| formula | theory | stable charge state at midgap Fermi level [e] | stable charge state, max. [e] | most negative thermodynamically stable charge [e] |
|---|---|---|---|---|
| Co adsorbed on free-standing monolayer 1T-SnS2 | dielectric-dependent range-separated hybrid r²SCAN | 1 | 1 | 0.00 |
| F_S in free-standing monolayer Janus 2H-MoSSe | dielectric-dependent range-separated hybrid r²SCAN | 1 | 1 | -1 |